## Y4C2O [Imma]
r2SCAN results
shear modulus: 67.4 GPa
Young's modulus E: 165 GPa
Poisson ratio: 0.23
density: 5.12 g/cm3
bulk modulus: 101 GPa
Ranganathan–Ostoja-Starzewski anisotropy index: 0.29

## BaAg2BSe4 [I-42m]
r2SCAN results
shear modulus: 20.5 GPa
Young's modulus E: 54.6 GPa
Poisson ratio: 0.33
density: 5.98 g/cm3
bulk modulus: 50.0 GPa
Ranganathan–Ostoja-Starzewski anisotropy index: 0.50

## Sc2Zr2BiSb [I4mm]
r2SCAN results
shear modulus: 38.2 GPa
Young's modulus E: 99.2 GPa
Poisson ratio: 0.30
density: 7.05 g/cm3
bulk modulus: 81.8 GPa
Ranganathan–Ostoja-Starzewski anisotropy index: 0.59

## Ba2ScBi2 [Ibam]
r2SCAN+rVV10 results
shear modulus: 13.5 GPa
Young's modulus E: 35.4 GPa
Poisson ratio: 0.32
density: 6.14 g/cm3
bulk modulus: 31.7 GPa
Ranganathan–Ostoja-Starzewski anisotropy index: 0.63

## C12H6N18ORb2 [C2/c]
r2SCAN+rVV10 results
shear modulus: 7.0 GPa
Young's modulus E: 18.7 GPa
Poisson ratio: 0.35
density: 1.97 g/cm3
bulk modulus: 18.0 GPa
Ranganathan–Ostoja-Starzewski anisotropy index: 3.6

## SrCdGe [Pnma]
r2SCAN results
shear modulus: 30.3 GPa
Young's modulus E: 75.4 GPa
Poisson ratio: 0.24
density: 5.89 g/cm3
bulk modulus: 48.5 GPa
Ranganathan–Ostoja-Starzewski anisotropy index: 0.65

## La5YMg6 [Cmmm]
r2SCAN results
shear modulus: 20.7 GPa
Young's modulus E: 51.9 GPa
Poisson ratio: 0.25
density: 4.16 g/cm3
bulk modulus: 35.2 GPa
Ranganathan–Ostoja-Starzewski anisotropy index: 2.9

## Mg2InVO6 [R3]
r2SCAN results
shear modulus: 70.7 GPa
Young's modulus E: 184 GPa
Poisson ratio: 0.30
density: 4.85 g/cm3
bulk modulus: 154 GPa
Ranganathan–Ostoja-Starzewski anisotropy index: 0.54

## TaVCr [Imma]
r2SCAN results
shear modulus: 99.2 GPa
Young's modulus E: 261 GPa
Poisson ratio: 0.32
density: 11 g/cm3
bulk modulus: 235 GPa
Ranganathan–Ostoja-Starzewski anisotropy index: 0.05

## CaIn2P2 [R-3m]
r2SCAN+rVV10 results
shear modulus: 39.3 GPa
Young's modulus E: 97.3 GPa
Poisson ratio: 0.24
density: 4.49 g/cm3
bulk modulus: 62.0 GPa
Ranganathan–Ostoja-Starzewski anisotropy index: 0.49

## Ca3BCNCl2 [Pnma]
r2SCAN results
shear modulus: 26.3 GPa
Young's modulus E: 68.7 GPa
Poisson ratio: 0.31
density: 2.54 g/cm3
bulk modulus: 58.0 GPa
Ranganathan–Ostoja-Starzewski anisotropy index: 1.1
experimental value: density = 2.53 g/cm³ (orthorhombic, X-ray density)

## Ta2CAs [P63/mmc]
r2SCAN results
shear modulus: 138 GPa
Young's modulus E: 346 GPa
Poisson ratio: 0.25
density: 13.1 g/cm3
bulk modulus: 231 GPa
Ranganathan–Ostoja-Starzewski anisotropy index: 0.29